HSE predicts that the yttrium carbide Y₃C [No. 166] has a calculated VBM–CBM gap of 0.00 eV.
HISS predicts that B₄N₂PAs [No. 156] (at 3 GPa) (remark: doubtful) has a calculated VBM–CBM gap of 0.58 eV.
DD-r2SCANH gives K2PtS2 [Cmc21] (at 1 GPa) a calculated VBM–CBM gap of 2.99 eV.
GGA-PBEsol predicts that the barium lead germanide Ba₂PbGe [No. 5] has a calculated VBM–CBM gap of 0.00 eV.
r2SCAN+rVV10 predicts that Ge₆SSeTe₄ [No. 156] has a calculated VBM–CBM gap of 0.49 eV.
r²SCAN gives the scandium bismuth oxide Sc₂BiO₂ [No. 139] (fixed Y₂BiO₂ cell) a calculated VBM–CBM gap of 0.00 eV.
GW (G0W0@PBE) gives ordered AlAs₀.₅Sb₀.₅ [No. 156] (-2.4% isotropic strain within the (10-10) plane) a calculated VBM–CBM gap of 0.92 eV.
HSE predicts that TaMo₄ intermetallic [No. 87] (+2.4% isotropic strain within the (001) plane) has a calculated VBM–CBM gap of 0.00 eV.
HSE gives MgSbSe₂I [No. 12] a calculated VBM–CBM gap of 1.91 eV.
HSE predicts that MgZn5O6 [P-3m1] (+1% uniaxial strain along [0001]) has a calculated VBM–CBM gap of 3.08 eV.
HISS+SOC gives SrMgAg₂In₂ intermetallic [No. 164] (applied [1-100]–[0001] shear of +4.5%) a calculated VBM–CBM gap of 0.00 eV.
LDA gives Ni₂AuCd intermetallic [No. 123] a calculated VBM–CBM gap of 0.00 eV.
HSE gives GaAl4N5 [Immm] (-1.5% uniaxial strain along [010]) a calculated VBM–CBM gap of 4.63 eV.
HSE predicts that ordered Ge₀.₅Sn₂.₅C [No. 160] has a calculated VBM–CBM gap of 0.00 eV.
LDA gives N₂S₃O₂ [No. 15] a calculated VBM–CBM gap of 1.36 eV.
BEEF-vdW gives the lead selenide PbSe₂ [No. 205] a calculated VBM–CBM gap of 0.59 eV.